DFT results

HSE12s gives the (110) surface plane of tetragonal Ag8Ga in I4/mmm (12.1 Å thin film) a workfunction of 4.00 eV.